First-principles data

Formula, System, Functional, Remark, E_ads of the molecule (negative = bound) [eV]
bare (111) face of copper, "NH3 adsorbed on a full inhibitor layer of acetylacetone (enol) (bound by Hacac → C5H7O2* + ½ H2; 2.7 per nm²), 1.48 nm² surface unit cell", RPBE//r2SCAN+rVV10, r2SCAN+rVV10 missed its lab check on layers' densities and losses; includes a rearrangement of the surface, 0.15
"methylated amorphous SiO2 as a model for SiOCH, with 2.8 Si–CH3 nm⁻² and 1.4 OH nm⁻²", "bis(ethylcyclopentadienyl)ruthenium adsorbed on a full inhibitor layer of tris(dimethylamino)(methyl)silane (bound by SiMe(NMe2)3 + H* → SiC5H15N2* + C2H7N; 0.7 per nm²), 1.45 nm² surface unit cell", HSE06-D3(BJ)//r2SCAN+rVV10, not checked against measurements; one patch of a glass that a learned potential made; the slab may have a lower form, -0.79
"amorphous Si3N4, surface groups: 4.3 NH2/nm² + 4.3 NH/nm²", "MoO2Br2 adsorbed, 1.16 nm² surface unit cell", HSE06-D3(BJ)//r2SCAN+rVV10, not checked against measurements; one patch of a glass that a learned potential made; the slab has a lower form, -1.79
amorphous HfO2 with 6.7 OH per nm², "SiH4 adsorbed, 1.19 nm² cell", HSE06-D3(BJ)//r2SCAN+rVV10, not checked against measurements; one patch of a glass that a learned potential made, -0.51
amorphous Al2O3 surface with an OH density of 7.2 nm⁻², "dicarbonyl(methylcyclopentadienyl)(nitrosyl)molybdenum adsorbed, 1.11 nm² surface unit cell", rev-vdW-DF2//r2SCAN+rVV10, not checked against measurements; one patch of a glass that a learned potential made; the slab has a lower form, -0.94
a-WO3 with 4.1 OH/nm² (W native oxide model), "tricarbonyl(trimethylenemethane)ruthenium adsorbed on a full inhibitor layer of acetic acid (bound by AcOH + OH* → C2H3O2* + H2O; 3.4 per nm²), less one molecule per cell,, 1.46 nm² surface unit cell", HSE06-D3(BJ)//r2SCAN+rVV10, not checked against measurements; one patch of a glass that a learned potential made, -0.90
bare (110) face of molybdenum, "tricarbonyl(cycloheptatriene)molybdenum adsorbed on a full inhibitor layer of pyridine (bound by pyridine → C5H4N* + ½ H2; 4.6 per nm²), 1.54 nm² surface unit cell", rev-vdW-DF2//r2SCAN+rVV10, not checked against measurements, -0.54
bare Ru(0001), "bis(ethylcyclopentadienyl)ruthenium adsorbed on a full inhibitor layer of bis(dimethylamino)dimethylsilane (bound by SiMe2(NMe2)2 → SiC6H17N2* + ½ H2; 1.9 per nm²), less one molecule per cell,, 1.57 nm² cell", r2SCAN+rVV10, not checked against measurements, -1.18
amorphous InGaZnO4 surface with an OH density of 6.9 nm⁻², "aniline adsorbed, 1.16 nm² surface unit cell", ωB97M-V//r2SCAN+rVV10, not checked against measurements; one patch of a glass that a learned potential made; the slab has a lower form, -1.28
hydroxylated monoclinic ZrO2(-111) with 4.5 bridging OH nm⁻², "tricarbonyl(trimethylenemethane)ruthenium adsorbed on a full inhibitor layer of trimethoxy(propyl)silane (bound by Si(nPr)(OMe)3 + H* → SiC5H13O2* + CH4O; 2.3 per nm²), less one molecule per cell,, 1.33 nm² surface unit cell", ωB97M-V//r2SCAN+rVV10, not checked against measurements, -1.20
bare (110) face of tungsten, "tetrakis(dimethylamido)molybdenum adsorbed on a full inhibitor layer of butanethiol (bound by BuSH → C4H9* + S* + ½ H2; 2.7 per nm²), 1.48 nm² surface unit cell", r2SCAN+rVV10, not checked against measurements, -0.97
"4H-SiC(0001), with one H on each top Si atom", "bis(cyclopentadienyl)ruthenium adsorbed, 0.98 nm² cell", rev-vdW-DF2//r2SCAN+rVV10, not checked against measurements; on the hexagonally stacked one of this polytype's two terraces, -0.38